Calculated properties

ZnAlAsSe (R3m, No. 160) / PET-MAD-S 1.6 (machine-learned potential) / volume: 22.8 Å^3/atom
MgCd3Te4 (I-42m, No. 121) / HSEsol / volume: 33.7 Å^3/atom
NbTaCo (Imma) / HSE06 hybrid DFT (remark: doubtful: a missing or small moment may come from starting with too little spin, or none) / lowest zone-centre optic mode frequency (negative when imaginary): -35.50 1/cm
CoPt5Fe2 (I4/mmm) / DFT (PBEsol) / magnetic moment: 1.22 μB per atom
Sn3PbSSe2Te (Pmm2, No. 25) / r2SCAN meta-GGA / volume: 28.8 Å^3/atom
InAlN2 (P3m1, No. 156), uniaxially strained by +1.6% along [1-100] / r2SCAN meta-GGA / energy relative to the unstrained structure: 2.305 meV per atom / axial stress under uniaxial loading (tensile positive): 3.538 GPa
Na2SiSO6 (R3, No. 146) / DFT (PBEsol) / calculated energy band gap: 4.11 eV
Ti2FeIr2PdAl2 (P-4m2), -2% biaxial strain in the (001) plane / PBEsol+DMFT / largest screened d-shell local moment in the paramagnetic phase: 0.569 μB / largest equal-time local magnetic moment of any d shell: 1.750 μB / quasi-particle mass in units of the bare band mass: 1.425
ZrTiBSe (P-6m2, No. 187), in the ZrTiCSe lattice / r2SCAN meta-GGA / D(E) averaged from about 0.2 eV below to about 0.2 eV above EF: 0.460 states/eV per atom
Sc2CdO4 (R3m, No. 160) / r2SCAN meta-GGA / volume: 13.3 Å^3/atom
InSn (P63/mmc, No. 194) / HSE06 hybrid DFT / lowest zone-centre optic mode frequency (negative when imaginary): 71.26 1/cm
Cs2GeCl5Br (I4mm, No. 107), uniaxially strained by +1.6% along [110] / r2SCAN meta-GGA / volume: 31.8 Å^3/atom